Relaxed structures from a DFT study of these cases:
- tricarbonyl(trimethylenemethane)ruthenium adsorbed on a full inhibitor layer of (dimethylamino)dimethyl(octyl)silane (bound by SiMe2(nOct)(NMe2) → SiC12H28N* + ½ H2; 1.9 per nm²) on bare Ru(0001)
- the reaction Ru(tmm)(CO)3 → Ru(tmm)(CO)2* + CO* (Ru(tmm)(CO)3 = tricarbonyl(trimethylenemethane)ruthenium) at a full inhibitor layer of (dimethylamino)dimethyl(octyl)silane (bound by SiMe2(nOct)(NMe2) → SiC12H28N* + ½ H2; 1.9 per nm²) on bare Ru(0001)
- the reaction Ru(tmm)(CO)3 → Ru(tmm)(CO)3* (between the inhibitors; Ru(tmm)(CO)3 = tricarbonyl(trimethylenemethane)ruthenium) at a full inhibitor layer of (dimethylamino)dimethyl(octyl)silane (bound by SiMe2(nOct)(NMe2) → SiC12H28N* + ½ H2; 1.9 per nm²) on bare Ru(0001)
- the reaction Ru(tmm)(CO)3 → C7H5O3Ru* + H* (by C-H scission; Ru(tmm)(CO)3 = tricarbonyl(trimethylenemethane)ruthenium) at a full inhibitor layer of (dimethylamino)dimethyl(octyl)silane (bound by SiMe2(nOct)(NMe2) → SiC12H28N* + ½ H2; 1.9 per nm²) on bare Ru(0001)
- tricarbonyl(trimethylenemethane)ruthenium adsorbed on a full inhibitor layer of (dimethylamino)dimethyl(octyl)silane (bound by SiMe2(nOct)(NMe2) → SiC12H28N* + ½ H2; 1.9 per nm²), less one molecule per cell, on bare Ru(0001)
- the reaction Ru(tmm)(CO)3 → C7H5O3Ru* + H* (by C-H scission; Ru(tmm)(CO)3 = tricarbonyl(trimethylenemethane)ruthenium) at a full inhibitor layer of (dimethylamino)dimethyl(octyl)silane (bound by SiMe2(nOct)(NMe2) → SiC12H28N* + ½ H2; 1.9 per nm²), less one molecule per cell, on bare Ru(0001)
- the reaction Ru(tmm)(CO)3 → Ru(tmm)(CO)2* + CO* (Ru(tmm)(CO)3 = tricarbonyl(trimethylenemethane)ruthenium) at a full inhibitor layer of (dimethylamino)dimethyl(octyl)silane (bound by SiMe2(nOct)(NMe2) → SiC12H28N* + ½ H2; 1.9 per nm²), less one molecule per cell, on bare Ru(0001)
- the reaction Ru(tmm)(CO)3 → Ru(tmm)(CO)3* (between the inhibitors; Ru(tmm)(CO)3 = tricarbonyl(trimethylenemethane)ruthenium) at a full inhibitor layer of (dimethylamino)dimethyl(octyl)silane (bound by SiMe2(nOct)(NMe2) → SiC12H28N* + ½ H2; 1.9 per nm²), less one molecule per cell, on bare Ru(0001)

They can include metastable forms and reference structures, such as a clean host or a free molecule. Learned potentials proposed many of the starting structures, and made any amorphous part.

A slab (C43H90N3O3Ru101Si3), relaxed in r2SCAN+rVV10 with the first 50 atoms held:
243
Lattice="13.485 0 0 -6.7425 11.6784 0 0 0 30" pbc="T T F"
Ru 0 1.557 6
Ru 2.697 1.557 6
Ru 5.394 1.557 6
Ru 8.091 1.557 6
Ru 10.788 1.557 6
Ru -1.349 3.893 6
Ru 1.348 3.893 6
Ru 4.045 3.893 6
Ru 6.742 3.893 6
Ru 9.439 3.893 6
Ru -2.697 6.229 6
Ru 0 6.229 6
Ru 2.697 6.229 6
Ru 5.394 6.229 6
Ru 8.091 6.229 6
Ru -4.046 8.564 6
Ru -1.349 8.564 6
Ru 1.348 8.564 6
Ru 4.045 8.564 6
Ru 6.742 8.564 6
Ru -5.394 10.9 6
Ru -2.697 10.9 6
Ru 0 10.9 6
Ru 2.697 10.9 6
Ru 5.394 10.9 6
Ru 1.348 0.779 8.126
Ru 4.045 0.779 8.126
Ru 6.742 0.779 8.126
Ru 9.439 0.779 8.126
Ru 12.136 0.779 8.126
Ru 0 3.114 8.126
Ru 2.697 3.114 8.126
Ru 5.394 3.114 8.126
Ru 8.091 3.114 8.126
Ru 10.788 3.114 8.126
Ru -1.349 5.45 8.126
Ru 1.348 5.45 8.126
Ru 4.045 5.45 8.126
Ru 6.742 5.45 8.126
Ru 9.439 5.45 8.126
Ru -2.697 7.786 8.126
Ru 0 7.786 8.126
Ru 2.697 7.786 8.126
Ru 5.394 7.786 8.126
Ru 8.091 7.786 8.126
Ru -4.046 10.121 8.126
Ru -1.349 10.121 8.126
Ru 1.348 10.121 8.126
Ru 4.045 10.121 8.126
Ru 6.742 10.121 8.126
Ru 5.385 1.546 10.239
Ru 2.701 1.559 10.248
Ru 8.095 1.561 10.248
Ru 10.788 1.558 10.242
Ru 0.004 6.224 10.248
Ru 2.704 6.21 10.223
Ru 8.093 6.226 10.248
Ru -1.356 8.577 10.228
Ru 1.336 8.568 10.227
Ru -5.38 10.902 10.249
Ru 2.702 10.894 10.245
Ru 5.379 10.892 10.226
Ru -0.01 1.564 10.26
Ru -1.333 3.904 10.258
Ru 1.347 3.898 10.25
Ru 4.036 3.902 10.261
Ru 6.749 3.894 10.264
Ru 9.441 3.891 10.253
Ru -2.693 6.235 10.261
Ru 5.396 6.233 10.26
Ru 6.744 8.549 10.258
Ru -4.046 8.561 10.26
Ru 4.069 8.567 10.261
Ru -2.694 10.895 10.252
Ru -0.013 10.897 10.254
Ru 1.372 0.779 12.271
Ru 4.059 0.805 12.339
Ru 6.779 0.803 12.275
Ru 9.427 0.789 12.291
Ru 12.105 0.751 12.287
Ru 2.707 3.145 12.292
Ru 5.402 3.108 12.298
Ru 8.113 3.114 12.305
Ru 10.763 3.126 12.286
Ru 4.086 5.405 12.303
Ru 6.752 5.418 12.294
Ru 9.447 5.438 12.303
Ru -1.391 5.457 12.315
Ru -2.697 7.769 12.291
Ru 0.065 7.767 12.314
Ru 2.684 7.773 12.274
Ru 8.134 7.772 12.294
Ru -4.046 10.115 12.295
Ru 6.756 10.128 12.284
Ru 1.374 10.165 12.283
Ru -0.009 3.073 12.386
Ru 5.413 7.751 12.391
Ru -1.338 10.121 12.383
Ru 4.081 10.126 12.358
Ru 1.322 5.449 12.569
C 1.314 7.09 13.816
H 2.418 7.501 14.018
C 5.39 10.576 14.042
H 6.55 10.406 14.114
C 4.564 1.295 14.375
H -4.547 10.275 14.549
H 5.294 11.6 14.453
H 0.639 0.889 14.608
H 5.611 1.613 14.55
N -0.014 2.896 14.602
H 0.808 9.839 14.557
Si 0.625 4.623 14.695
H 7.241 6.497 14.679
N 5.53 7.729 14.742
H 7.606 8.236 14.715
N -1.269 10.179 14.686
H 1.933 2.097 14.766
H 3.955 2.108 14.79
H 11.423 3.369 14.843
H -1.696 5.666 14.776
H 0.956 7.237 14.837
H -0.881 8.13 14.837
H -2.594 8.532 14.839
H 5.068 5.678 14.895
H 0.373 11.521 14.925
H 11.8 1.656 14.967
C 0.908 1.86 15.056
H 9.134 2.787 15.083
C 6.936 7.459 15.107
C 0.109 10.478 15.118
C -1.324 2.656 15.216
H 6.972 3.945 15.155
H 3.688 6.753 15.164
C -1.614 8.843 15.206
H 2.53 9.065 15.169
C 4.751 6.628 15.345
Si 4.99 9.346 15.376
Si -2.403 11.424 15.353
C -0.864 5.499 15.475
C -4.093 10.637 15.484
H 2.937 4.563 15.613
H -0.583 6.476 15.86
H -4.797 11.351 15.917
O -3.806 6.669 15.956
C 3.229 9.33 15.956
C 8.992 2.51 16.125
C 1.953 4.587 16.095
H 0.872 1.747 16.151
C 6.867 3.646 16.196
H 7.059 7.404 16.196
H -4.031 9.786 16.169
H 0.247 10.261 16.187
H -1.264 2.742 16.312
H -1.262 4.934 16.321
H -1.619 8.826 16.308
H 2.971 10.339 16.296
H 4.925 6.575 16.431
H 9.694 1.791 16.537
C 9.278 5.73 16.474
H 1.546 6.668 16.58
C 7.679 2.575 16.683
H 1.879 3.649 16.658
H 5.897 3.815 16.652
H 7.079 9.689 16.687
H 12.59 0.199 16.792
H 3.103 8.649 16.799
C 6.011 9.724 16.92
C 1.863 5.757 17.095
C 4.783 0.045 17.17
H 4.311 2.14 17.167
H 5.852 0.247 17.299
H 2.926 1.136 17.515
Ru 8.597 4.262 17.493
H 2.861 5.99 17.483
C 5.687 11.088 17.538
C 4.001 1.244 17.718
H 5.838 8.936 17.668
H -2.183 10.827 17.764
H 4.625 11.143 17.808
H 0.223 4.69 18.027
H 1.331 8.277 17.951
C 7.607 2.349 18.094
H -0.707 6.869 18.051
C 0.926 5.489 18.285
H 8.276 1.626 18.546
C 10.189 4.113 18.533
H -5.899 11.314 18.531
H -0.219 1.877 18.599
H 6.661 2.506 18.595
C 7.578 5.351 18.68
C 0.11 6.698 18.762
C 6.52 11.407 18.777
H 4.233 3.624 18.911
C 0.889 8.004 18.916
H 3.568 9.025 18.976
H 1.7 10.664 19.018
O -2.317 4.025 19.123
H 1.523 5.094 19.114
C 4.196 1.498 19.209
H 0.182 8.806 19.151
C -0.501 1.116 19.34
O 6.923 5.97 19.389
H 11.903 1.236 19.49
H 5.249 1.338 19.466
H 2.697 3.021 19.494
H 6.318 10.651 19.546
C 3.783 2.907 19.613
H -0.37 6.444 19.714
H 3.637 0.757 19.793
H 2.548 7.029 19.891
C 2.973 9.129 19.892
C 2.32 10.507 19.905
H 3.073 11.298 19.929
C 1.986 7.964 19.977
H 1.3 1.296 20.509
H 0.203 3.547 20.466
C 0.217 1.404 20.653
H 4.264 5.408 20.686
H 3.683 9.055 20.721
H 1.678 10.632 20.782
C 4.187 3.291 21.028
H 1.522 7.946 20.972
H 5.275 3.186 21.133
C -0.088 2.791 21.205
H 2.702 4.832 21.235
H -1.172 2.9 21.326
H -0.068 0.645 21.393
C 3.782 4.713 21.386
H 3.746 2.586 21.743
H 0.606 5.25 22.297
H 1.678 2.968 22.416
H 4.294 7.242 22.445
C 0.596 3.094 22.53
C 4.134 5.114 22.812
C 0.295 4.501 23.03
H 5.206 4.961 22.974
H 2.697 6.728 22.987
C 3.769 6.56 23.119
H -0.777 4.635 23.197
H 0.282 2.359 23.28
H 3.62 4.444 23.51
H 0.809 4.719 23.968
H 4.028 6.835 24.142

A slab (C43H90N3O3Ru101Si3), relaxed in r2SCAN+rVV10 with the first 50 atoms held:
243
Lattice="13.485 0 0 -6.7425 11.6784 0 0 0 30" pbc="T T F"
Ru 0 1.557 6
Ru 2.697 1.557 6
Ru 5.394 1.557 6
Ru 8.091 1.557 6
Ru 10.788 1.557 6
Ru -1.349 3.893 6
Ru 1.348 3.893 6
Ru 4.045 3.893 6
Ru 6.742 3.893 6
Ru 9.439 3.893 6
Ru -2.697 6.229 6
Ru 0 6.229 6
Ru 2.697 6.229 6
Ru 5.394 6.229 6
Ru 8.091 6.229 6
Ru -4.046 8.564 6
Ru -1.349 8.564 6
Ru 1.348 8.564 6
Ru 4.045 8.564 6
Ru 6.742 8.564 6
Ru -5.394 10.9 6
Ru -2.697 10.9 6
Ru 0 10.9 6
Ru 2.697 10.9 6
Ru 5.394 10.9 6
Ru 1.348 0.779 8.126
Ru 4.045 0.779 8.126
Ru 6.742 0.779 8.126
Ru 9.439 0.779 8.126
Ru 12.136 0.779 8.126
Ru 0 3.114 8.126
Ru 2.697 3.114 8.126
Ru 5.394 3.114 8.126
Ru 8.091 3.114 8.126
Ru 10.788 3.114 8.126
Ru -1.349 5.45 8.126
Ru 1.348 5.45 8.126
Ru 4.045 5.45 8.126
Ru 6.742 5.45 8.126
Ru 9.439 5.45 8.126
Ru -2.697 7.786 8.126
Ru 0 7.786 8.126
Ru 2.697 7.786 8.126
Ru 5.394 7.786 8.126
Ru 8.091 7.786 8.126
Ru -4.046 10.121 8.126
Ru -1.349 10.121 8.126
Ru 1.348 10.121 8.126
Ru 4.045 10.121 8.126
Ru 6.742 10.121 8.126
Ru 5.386 1.549 10.22
Ru 2.699 1.564 10.247
Ru 8.091 1.558 10.246
Ru 10.784 1.554 10.245
Ru -1.337 3.904 10.25
Ru 1.342 3.889 10.24
Ru -0.003 6.208 10.236
Ru 2.702 6.225 10.234
Ru 8.087 6.225 10.248
Ru 1.362 8.566 10.232
Ru 4.065 8.566 10.23
Ru -5.379 10.901 10.243
Ru 2.7 10.89 10.244
Ru 5.382 10.898 10.214
Ru -0.016 1.561 10.262
Ru 4.034 3.898 10.268
Ru 6.739 3.888 10.262
Ru 9.433 3.891 10.257
Ru -2.695 6.23 10.256
Ru 5.393 6.238 10.26
Ru -4.046 8.559 10.257
Ru -1.358 8.572 10.262
Ru 6.744 8.552 10.255
Ru -2.692 10.896 10.259
Ru -0.009 10.897 10.265
Ru 12.092 0.744 12.293
Ru 1.394 0.777 12.271
Ru 6.746 0.797 12.314
Ru 9.413 0.788 12.289
Ru 2.701 3.133 12.296
Ru 5.367 3.111 12.326
Ru 8.124 3.127 12.305
Ru 10.758 3.12 12.285
Ru -1.399 5.443 12.299
Ru 4.087 5.419 12.302
Ru 6.744 5.416 12.292
Ru 9.439 5.435 12.303
Ru -2.713 7.762 12.295
Ru 0.019 7.761 12.288
Ru 2.645 7.764 12.317
Ru 8.12 7.774 12.292
Ru -4.055 10.124 12.285
Ru 4.05 10.109 12.35
Ru 6.765 10.132 12.278
Ru 1.395 10.155 12.288
Ru 4.049 0.781 12.351
Ru -0.021 3.066 12.396
Ru 5.401 7.765 12.39
Ru -1.352 10.107 12.385
Ru 1.332 5.441 12.503
C 1.478 7.032 13.815
H 0.388 7.446 14.05
C 5.374 10.679 13.971
C 5.256 1.283 14.075
H 6.544 10.531 14.071
H 6.384 1.067 14.209
H 11.986 0.041 14.359
H 5.162 2.302 14.509
N -0.088 2.935 14.61
H 1.669 1.784 14.672
Si 0.788 4.557 14.65
H 7.309 6.645 14.671
N 5.591 7.86 14.725
H 7.656 8.393 14.667
N -1.292 10.128 14.714
H -2.038 3.727 14.847
H 1.841 7.04 14.849
H -1.488 8.034 14.846
H -3.017 8.909 14.844
H 0.608 9.227 14.753
H -4.504 11.038 14.803
H 11.548 1.967 14.914
H 0.648 10.979 14.937
H 0.185 0.871 14.955
H 5.155 5.812 14.958
C 0.687 1.821 15.149
H 3.762 6.895 15.104
C 7.002 7.614 15.083
H 2.6 9.022 15.124
C -1.429 2.892 15.203
H 7.144 3.945 15.197
H -1.29 5.857 15.226
C -1.992 8.928 15.215
C 0.099 10.075 15.208
Si 5.006 9.472 15.335
Si -2.087 11.652 15.282
H 9.236 2.713 15.364
H 2.846 3.338 15.428
H 3.031 5.05 15.446
C 4.813 6.777 15.351
O -3.633 6.56 15.584
C 2.333 4.26 15.732
C -3.873 11.274 15.666
C -0.379 5.571 15.757
C 3.243 9.425 15.903
H 0.1 6.491 16.101
H 2.923 10.454 16.095
H 2.44 0.448 16.194
H 0.819 1.919 16.237
H 7.143 7.583 16.172
H -1.375 2.935 16.301
C 6.985 3.788 16.262
C 9.433 5.766 16.293
H -2.001 8.891 16.314
H 0.129 9.951 16.3
C 9.062 2.583 16.429
H 4.94 6.777 16.445
H -3.897 10.431 16.362
H 7.103 10.016 16.529
H 6.007 4.049 16.65
H -0.671 5.007 16.648
H 12.251 0.338 16.804
H 3.124 8.851 16.826
C 6.055 9.912 16.838
H 6.441 0.476 16.932
C 7.738 2.771 16.928
C 5.347 0.443 16.975
H 9.729 1.908 16.956
H 5.05 1.492 17.119
C 2.143 4.306 17.25
Ru 8.689 4.521 17.532
H 1.631 5.237 17.513
C 5.618 11.205 17.536
H 1.481 3.5 17.598
H 4.149 4.977 17.572
H 6.037 9.089 17.565
H 3.935 3.257 17.815
C 3.468 4.233 18.002
H 4.627 11.071 17.986
H 1.025 8.256 18.059
H -1.603 10.253 18.071
H 0.859 0.063 18.161
H 3.158 6.905 18.156
C -1.844 11.316 18.197
H -2.935 11.365 18.298
C 7.61 2.753 18.354
C 7.68 5.821 18.492
H -0.523 2.085 18.569
C 6.605 11.643 18.613
C 10.234 4.471 18.654
H 6.648 2.995 18.789
H 8.232 2.075 18.926
O 7.024 6.577 19.052
C 1.064 8.377 19.147
C 3.217 7.006 19.247
C -0.507 1.269 19.304
O -2.31 4.429 19.307
H 3.066 9.15 19.258
H 6.624 0 19.428
H 0.613 9.342 19.389
H 6.693 10.844 19.36
C 5.535 0.134 19.489
C 3.362 4.459 19.509
H 4.283 7.083 19.489
H 5.372 1.215 19.563
H 0.432 7.602 19.586
C 2.502 8.296 19.649
H 11.956 1.2 19.699
H 1.582 5.662 19.668
H 4.372 4.461 19.937
C 2.647 5.753 19.906
H 2.837 3.613 19.965
H 1.472 1.671 20.051
C 0.445 1.626 20.44
H 0.182 3.761 20.41
H -1.745 10.043 20.587
H 2.519 8.395 20.741
C -1.745 11.128 20.738
H -2.795 11.412 20.876
H 2.702 5.867 20.995
C 0.103 2.938 21.131
H 0.439 0.813 21.178
H -0.949 2.919 21.443
H 6.63 1.695 21.475
H 4.166 2.024 21.453
H 0.04 10.966 21.922
H 2.028 3.269 22.025
H 5.655 3.992 22.001
C -0.942 11.448 22
C 6.012 1.259 22.269
C 0.98 3.235 22.339
H 0.673 5.382 22.337
C 4.727 2.072 22.393
C 5.003 3.528 22.745
H 4.084 4.116 22.793
H -1.437 10.993 22.865
C 0.608 4.54 23.031
H 0.907 2.405 23.051
H 6.592 1.372 23.191
H 4.081 1.62 23.154
H -0.418 4.504 23.406
H 5.503 3.608 23.713
H 1.265 4.751 23.877

A slab (C36H84N3Ru100Si3), relaxed in r2SCAN+rVV10 with the first 50 atoms held:
226
Lattice="13.485 0 0 -6.7425 11.6784 0 0 0 30" pbc="T T F"
Ru 0 1.557 6
Ru 2.697 1.557 6
Ru 5.394 1.557 6
Ru 8.091 1.557 6
Ru 10.788 1.557 6
Ru -1.349 3.893 6
Ru 1.348 3.893 6
Ru 4.045 3.893 6
Ru 6.742 3.893 6
Ru 9.439 3.893 6
Ru -2.697 6.229 6
Ru 0 6.229 6
Ru 2.697 6.229 6
Ru 5.394 6.229 6
Ru 8.091 6.229 6
Ru -4.046 8.564 6
Ru -1.349 8.564 6
Ru 1.348 8.564 6
Ru 4.045 8.564 6
Ru 6.742 8.564 6
Ru -5.394 10.9 6
Ru -2.697 10.9 6
Ru 0 10.9 6
Ru 2.697 10.9 6
Ru 5.394 10.9 6
Ru 1.348 0.779 8.126
Ru 4.045 0.779 8.126
Ru 6.742 0.779 8.126
Ru 9.439 0.779 8.126
Ru 12.136 0.779 8.126
Ru 0 3.114 8.126
Ru 2.697 3.114 8.126
Ru 5.394 3.114 8.126
Ru 8.091 3.114 8.126
Ru 10.788 3.114 8.126
Ru -1.349 5.45 8.126
Ru 1.348 5.45 8.126
Ru 4.045 5.45 8.126
Ru 6.742 5.45 8.126
Ru 9.439 5.45 8.126
Ru -2.697 7.786 8.126
Ru 0 7.786 8.126
Ru 2.697 7.786 8.126
Ru 5.394 7.786 8.126
Ru 8.091 7.786 8.126
Ru -4.046 10.121 8.126
Ru -1.349 10.121 8.126
Ru 1.348 10.121 8.126
Ru 4.045 10.121 8.126
Ru 6.742 10.121 8.126
Ru 5.386 1.551 10.214
Ru 8.093 1.558 10.242
Ru 10.785 1.553 10.244
Ru -1.339 3.904 10.249
Ru 1.341 3.888 10.239
Ru -0.005 6.21 10.238
Ru 2.701 6.225 10.234
Ru 8.087 6.225 10.248
Ru 1.362 8.565 10.233
Ru 4.065 8.564 10.231
Ru -5.378 10.9 10.243
Ru 2.7 10.889 10.242
Ru 5.383 10.896 10.216
Ru -0.015 1.559 10.261
Ru 2.7 1.563 10.25
Ru 4.034 3.896 10.269
Ru 6.738 3.888 10.261
Ru 9.433 3.892 10.254
Ru -2.696 6.232 10.256
Ru 5.393 6.237 10.259
Ru -4.044 8.559 10.257
Ru -1.361 8.575 10.265
Ru 6.743 8.552 10.255
Ru -2.692 10.896 10.265
Ru -0.009 10.895 10.265
Ru 12.094 0.74 12.291
Ru 1.397 0.773 12.276
Ru 6.757 0.792 12.303
Ru 9.415 0.786 12.284
Ru 2.693 3.134 12.298
Ru 5.364 3.113 12.332
Ru 8.127 3.13 12.3
Ru 10.753 3.119 12.283
Ru -1.403 5.449 12.3
Ru 4.083 5.419 12.3
Ru 6.744 5.415 12.289
Ru 9.439 5.44 12.301
Ru -2.716 7.764 12.3
Ru 0.012 7.767 12.292
Ru 2.643 7.761 12.32
Ru 8.124 7.774 12.294
Ru -4.055 10.125 12.288
Ru 6.769 10.132 12.281
Ru 1.395 10.154 12.288
Ru 4.045 0.783 12.357
Ru -0.031 3.063 12.395
Ru 5.405 7.758 12.392
Ru -1.356 10.116 12.397
Ru 4.048 10.103 12.351
Ru 1.32 5.445 12.492
C 1.468 7.028 13.812
C 5.325 1.366 14.012
H 0.374 7.445 14.045
C 5.374 10.659 13.97
H 6.466 1.146 14.143
H 6.549 10.529 14.069
H 11.975 0.017 14.363
H 5.258 2.405 14.425
N -0.166 2.939 14.605
Si 0.704 4.566 14.628
H 1.581 1.78 14.69
H 7.345 6.619 14.687
N 5.613 7.829 14.725
H 7.675 8.37 14.681
H -2.124 3.731 14.794
H 1.824 7.025 14.849
N -1.288 10.209 14.766
H 11.46 1.971 14.88
H -1.663 8.14 14.912
H 0.512 9.123 14.85
H 0.73 10.872 14.856
H 0.096 0.882 14.996
H 5.184 5.778 14.966
H -3.109 9.145 14.99
H -4.383 11.304 15.043
H 3.782 6.855 15.071
C 7.025 7.586 15.095
H 2.61 9.002 15.106
C 0.602 1.832 15.168
C -1.522 2.899 15.169
H -1.397 5.846 15.239
C 0.105 10.056 15.232
Si 4.804 0.132 15.322
C 4.828 6.744 15.342
C -2.068 9.074 15.308
Si 5.02 9.441 15.326
H 2.747 3.33 15.382
H 2.972 5.034 15.385
C 2.26 4.264 15.689
C -0.46 5.585 15.739
C 3.257 9.385 15.893
C -3.708 11.582 15.856
H 0.014 6.517 16.055
H 2.941 10.41 16.11
H 7.158 7.558 16.184
H 2.681 0.832 16.31
H 0.736 1.953 16.253
H -1.49 2.952 16.267
H 0.163 10.034 16.328
H 4.93 6.753 16.438
H -2.018 9.042 16.407
H 7.11 10.031 16.517
H -0.707 5.026 16.647
H -3.748 10.812 16.631
H 6.782 0.677 16.745
H 12.201 0.311 16.776
H 3.137 8.791 16.803
C 6.065 9.905 16.828
C 5.696 0.696 16.894
H 5.446 1.763 16.98
C 2.102 4.32 17.209
H 4.177 4.79 17.479
H 1.676 5.291 17.482
C 5.592 11.19 17.515
H 1.38 3.573 17.568
H 6.067 9.085 17.559
H 3.795 3.106 17.735
C 3.433 4.123 17.93
H 4.604 11.033 17.964
H 0.816 0.105 18.147
H 3.327 6.815 18.121
H 1.258 8.264 18.097
C 5.326 -0.001 18.205
H -1.177 10.608 18.153
H 4.242 0.053 18.358
H -0.607 2.102 18.473
C 6.56 11.674 18.59
C -0.594 1.312 19.235
C 3.411 6.903 19.211
C 1.35 8.416 19.178
H 3.403 9.05 19.227
H 7.1 0.498 19.325
C 6.012 0.597 19.429
C 3.382 4.35 19.44
H 4.485 6.907 19.435
H 0.986 9.422 19.402
H 6.654 10.9 19.361
H 5.807 1.674 19.456
H 11.861 1.234 19.605
H 1.697 5.675 19.648
C 2.795 8.236 19.635
H 0.675 7.709 19.665
H 4.399 4.272 19.842
H 2.809 3.54 19.905
C 2.769 5.686 19.867
H 1.36 1.748 20.028
H 0.065 3.858 20.207
C 0.32 1.729 20.38
H -1.08 10.534 20.633
H 2.849 8.333 20.725
C -1.187 11.621 20.728
H 4.483 0.125 20.862
C -0.039 3.083 20.978
H 2.851 5.782 20.956
H 0.282 0.963 21.165
H -1.098 3.082 21.265
H 6.756 2.452 21.431
H 4.282 2.327 21.504
H 7.372 0.1 21.864
H 1.863 3.47 21.899
C 6.323 0.401 21.967
H 0.508 5.6 22.038
H 5.375 4.528 22.092
C 6.264 1.904 22.242
C 0.807 3.458 22.188
C 4.853 2.451 22.43
C 4.849 3.919 22.833
C 0.42 4.805 22.783
H -0.807 11.545 22.841
H 0.711 2.676 22.95
H 3.834 4.312 22.925
H 6.848 2.117 23.144
H -0.615 4.795 23.133
H 4.332 1.857 23.191
H 1.056 5.072 23.63
H 5.353 4.064 23.792
